Simulation summary

With DFT-LDA, we obtain for a (111) film of Rh (about 11 Å thick, with Pd for the outermost Rh) an average DOS within approximately ±0.2 eV of the Fermi level of 1.335 states/eV per atom. With DFT-LDA, we obtain for the (100) surface of SiTi in Cmmm (film thickness 9.0 Å) an average DOS within approximately ±0.2 eV of the Fermi level of 0.776 states/eV per atom. With GGA-PBE, we obtain for ScZrCu2 in P4/mmm an average DOS within approximately ±0.2 eV of the Fermi level of 1.101 states/eV per atom and a mean magnitude of the group velocity on the Fermi surface of 2.687 10⁵ m/s. With GGA-PBEsol, we obtain for a (11-20)-oriented film of InN2Sc (~8 Å slab cut parallel to {110} of the cubic parent structure, with As occupying the outermost N sites) an average DOS within approximately ±0.2 eV of the Fermi level of 0.368 states/eV per atom. Calculations on NbPt2 in Immm with GGA-PBEsol yield an average DOS within approximately ±0.2 eV of the Fermi level of 0.529 states/eV per atom and a mean magnitude of the group velocity on the Fermi surface of 6.286 10⁵ m/s. Calculations on LaRhGe3 in I4mm with r2SCAN+rVV10 yield an average DOS within approximately ±0.2 eV of the Fermi level of 0.297 states/eV per atom. Calculations on the (101) surface of Ta2Si in I4/mcm (3.9 Å film) with GGA-PBE yield an average DOS within approximately ±0.2 eV of the Fermi level of 0.833 states/eV per atom. Calculations on the (100) surface of NiPdSi2 in Pmn21 (film thickness 10.2 Å) with r²SCAN yield an average DOS within approximately ±0.2 eV of the Fermi level of 0.362 states/eV per atom. With GGA-PBEsol, we obtain for the (101) surface of Pb2Rh in I4/mcm (film thickness 6.6 Å) an average DOS within approximately ±0.2 eV of the Fermi level of 0.565 states/eV per atom. Calculations on HgPd2Pt in C2/m with GGA-PBE yield an average DOS within approximately ±0.2 eV of the Fermi level of 0.957 states/eV per atom and a mean magnitude of the group velocity on the Fermi surface of 3.060 10⁵ m/s. With r²SCAN, we obtain for half-Heusler AgMgSb an average DOS within approximately ±0.2 eV of the Fermi level of 0.120 states/eV per atom. With GGA-PBE, we obtain for the (100) surface of TiGaSb in Fdd2 (6.6 Å film) an average DOS within approximately ±0.2 eV of the Fermi level of 0.886 states/eV per atom. With GGA-PBEsol, we obtain for C3Hf2Sc in P-3m1 an average DOS within approximately ±0.2 eV of the Fermi level of 0.316 states/eV per atom. With r²SCAN, we obtain for the (001) surface of Pt2Mo-type Ni2V (film thickness 7.5 Å) an average DOS within approximately ±0.2 eV of the Fermi level of 1.365 states/eV per atom. With DFT-LDA, we obtain for a nanosheet of CdGe2SnTe2 in R3m (2 monolayers) an average DOS within approximately ±0.2 eV of the Fermi level of 0.348 states/eV per atom. Calculations on the (10-10) surface of C2TiW in R-3m (film thickness 4.4 Å) with GGA-PBE yield an average DOS within approximately ±0.2 eV of the Fermi level of 0.447 states/eV per atom. Calculations on a (0001)-oriented film of Cu (~8 Å thick, outermost Cu replaced by Pd) with r²SCAN yield an average DOS within approximately ±0.2 eV of the Fermi level of 0.390 states/eV per atom. Calculations on the (101) surface of As2BaCo2 in I4/mmm (film thickness 11.1 Å) with r²SCAN (remark: doubtful) yield an average DOS within approximately ±0.2 eV of the Fermi level of 0.547 states/eV per atom, a spin polarization ratio near the Fermi energy of -4.58 % and a maximum local spin moment of 1.231 μ_B. With DFT-LDA, we obtain for the (101) surface of Ge2Ni2Sr in I4/mmm (film thickness 11.5 Å) an average DOS within approximately ±0.2 eV of the Fermi level of 0.662 states/eV per atom. Calculations on the (0001) surface of Bi8PdPt3 in R-3 (film thickness 3.9 Å) with GGA-PBE yield an average DOS within approximately ±0.2 eV of the Fermi level of 0.268 states/eV per atom. Calculations on the (010) surface of GeSiZr in Fdd2 (film thickness 9.1 Å) with GGA-PBEsol yield an average DOS within approximately ±0.2 eV of the Fermi level of 0.591 states/eV per atom. Calculations on O4TaW in Cmmm with GGA-PBE yield an average DOS within approximately ±0.2 eV of the Fermi level of 0.432 states/eV per atom. With GGA-PBEsol, we obtain for CoCuTi2 in P21/m an average DOS within approximately ±0.2 eV of the Fermi level of 1.002 states/eV per atom. Calculations on the (11-20) surface of TaMoC2 in P-6m2 (8.9 Å film) with r²SCAN yield an average DOS within approximately ±0.2 eV of the Fermi level of 0.487 states/eV per atom.